## Y2B4C in #71
r²SCAN results
width of the hyperbolic frequency range: 0.00 eV
mean interband ε″ (800–2500 nm): 19